Simulation summary

compound	symmetry	theory	bulk elastic modulus [GPa]
Ca<sub>3</sub>Zn<sub>2</sub>CdS<sub>3</sub>Se<sub>3</sub>	No. 8	MACE-MPA-0 (machine-learned potential)	38